DFT results

ωB97M-V//ωB97X-D3(BJ) gives the I-loss channel forming GeI3⁻ in DEA to gaseous GeI4 (remark: not checked against measurements) a thermodynamic energy threshold E_thr at 0 K of -1.61 eV.
PBE0-D3(BJ)//ωB97X-D3(BJ) predicts that the gas-phase dissociative electron attachment e⁻ + TiCp(NH2) → Ti(NH2) + Cp⁻ (remark: not checked against measurements) has a thermodynamic energy threshold E_thr at 0 K of 2.56 eV.
ωB97M-V//ωB97X-D3(BJ) predicts that the H-loss channel forming Sn(OH)3⁻ in DEA to gaseous SnH(OH)3 (remark: not checked against measurements) has a thermodynamic energy threshold E_thr at 0 K of 0.04 eV.
r2SCAN-D4//ωB97X-D3(BJ) predicts that the gas-phase dissociative electron attachment e⁻ + MeCp → C5H4 (SMILES [C]1C=CC=C1) + CH3⁻ (parent molecule: methylcyclopentadienyl radical) (remark: not checked against measurements) has a thermodynamic energy threshold E_thr at 0 K of 4.34 eV.